crystal, space group, case, functional, remark, result, lab value
indium gallium aluminum oxide (In2GaAlO6), P-6m2, +3% shear strain between [0001] and [11-20], PBE, -, theoretical minimum direct energy gap 1.900 eV, -
Mn-Co-Ni compound Mn3CoNi4, Cmmm, -, LDA, -, net spin moment 1.75 μB per atom, -
Hf2CN, P4/mmm, on the lattice of Ti2CN, PBEsol, -, mean density of states in a window of roughly ±0.2 eV centred on EF 0.190 states/eV per atom; ⟨vF⟩ 9.653 10⁵ m/s, -
MoSe2 (molybdenum(IV) selenide), -, isolated sheet, GFN1-xTB (tight binding), -, mean in-plane stiffness (2D Young's modulus) 74.26 N/m, -
lanthanum palladium phosphide (LaPd2P2), I4/mmm, -, rVV10, -, mean atomic volume 18.3 Å³/atom, -
CdNi2O4, Fd-3m, spins alternating (001) planes, WC, -, net spin moment 0.15 μB per atom, -
L21 MnPd2Sb, -, -, PW91, -, net spin moment 1.10 μB per atom, saturation moment per atom = 1.1 μB (L2_1 Heusler)
cubic lead difluoride, -, "+2.4% biaxial strain in the (001) plane, other dimensions held", WC+SOC, doubtful, harmonic mean of the directional hole effective masses 5.418 mₑ, -
tungsten iron boride (WFe2B3), Amm2, -, LDA, doubtful: it includes the strain energy of another functional's geometry, formation energy per atom -0.37 eV/atom, -
WPtNi, Imm2, -, PBEsol, -, mean density of states in a window of roughly ±0.2 eV centred on EF 0.580 states/eV per atom; ⟨vF⟩ 4.578 10⁵ m/s, -
CsNaCl2, R-3m, +3% biaxial strain in the (0001) plane, PBE, -, static εr 8.8, -
niobium molybdenum nitride (NbMoN2), P-3m1, -, PET-MAD-S 1.6 (machine-learned potential), without LO-TO splitting, ω_max(Γ) 637 cm⁻¹, -
cubic perovskite PbMoO3, -, at 4 GPa, r2SCAN+rVV10, -, mean density of states in a window of roughly ±0.2 eV centred on EF 0.388 states/eV per atom, -
Cs5Cl4I, P4/mmm, -, PBE, -, formation energy per atom -1.84 eV/atom, -
Cd3Zn3SSe5, P3m1, -, RPBE, -, mean atomic volume 26.9 Å³/atom, -
SiZrO4, P-4m2, -, PBEsol, -, density 5.087 g/cc; average nearest-neighbour interatomic distance 1.882 angstrom; unit-cell parameter a 3.317 angstrom; cell length c 5.439 angstrom; average Si-site bond length (4 nearest neighbors) 1.817 angstrom, SiZrO4 (phase not stated): density = 4.6 g/cm³ (tetragonal)
Li4H4SeSO10, P1, -, HSE06@PBE, -, theoretical minimum direct energy gap 6.413 eV, -
hafnium tungsten titanium silicide (HfWTi2Si4), Pm, +1.5% biaxial strain in the (001) plane, PBEsol, -, mean atomic volume 15.1 Å³/atom, -
Ag-Pt-Au compound AgPt3Au2, C2, +0.8% biaxial strain in the (001) plane, PBEsol, -, theoretical band gap 0.00 eV, -
Cs-K compound CsK2, P6_3/mmc, -2% biaxial strain in the (0001) plane, PBEsol, -, mean density of states in a window of roughly ±0.4 eV centred on EF 0.686 states/eV per atom; mean in-plane stress σ∥ (positive = tensile) -0.320 GPa, -
In4S3Te3, Cm, -1% biaxial strain in the (100) plane, PBE+D3(BJ), -, energy difference ΔE with respect to the unstrained lattice 1.760 meV atom⁻¹; mean in-plane stress σ∥ (positive = tensile) -0.864 GPa, -
1T-HfSe2, P-3m1, +0.75% biaxial strain in the (0001) plane, PBE+D3(BJ), -, mean atomic volume 24.5 Å³/atom, -
full-Heusler AlTaFe2, -, -, SevenNet-l3i5 (machine-learned potential), -, mean atomic volume 12.9 Å³/atom, -
yttrium indium nitride (Y3In4N7), C2/m, on the lattice of Y3Sc4N7, PBE, doubtful, harmonic mean of the directional hole effective masses 0.627 mₑ, -